Computed values

* Sn2GeS2Se3Te, free-standing 2D crystal: PET-OMAD-S (machine-learned potential) energy of mixing from Sn3S2Se3Te and Ge3S2Se3Te as such sheets 18.86 meV/atom